Compound & Symmetry & System & Functional & Remark & Result \\
\hline
bare wurtzite ZnO(10-10) surface & - & surface Zn atom (bonded to 4 O, and to Ti of the adsorbate; 1.4 Å below the adsorbate-free surface's top heavy atom) beside the adsorbed product of the step Ti(OiPr)4 → Ti(OiPr)3* + OiPr*, at a coverage of 0.75/nm² & r2SCAN on r2SCAN+rVV10 geometries & the product may have lower forms & Zn Bader charge (ground state) 1.22 e; final-state Bader charge of Zn, including the core-hole charge 1.80 e \\
orthorhombic hafnium disilicide & Cmcm, no. 63 & freestanding [100]-oriented nanowire, 0.92 nm in diameter,, 15 atoms/cell, cell formula Hf5Si10 & DFT-r2SCAN & partly reconstructed from the ideal cut; magnetic here, unlike the bulk, perhaps spuriously & average relaxation-induced bond strain with respect to the ideal as-cut geometry -1.9 %; largest center-to-center distance between atoms across the nanowire 7.9 angstrom \\